Computed values

Compound  Case  Theory  Bader charge of the Fe atom [e]  Total Bader charge of the ligands [e]  Outward displacement of the Fe atom [Å]  Length of the Fe atom's shortest bond to the surface [Å]  Number of the Fe atom's remaining bonds to the surface
clean α-Fe2O3(01-12)  top Fe atom (originally bonded to 5 O) carrying 1 hfac (the surface has 1 H on its O atoms), cell area 1.35 nm²  r2SCAN+rVV10  1.85  -0.78  0.15  1.85  5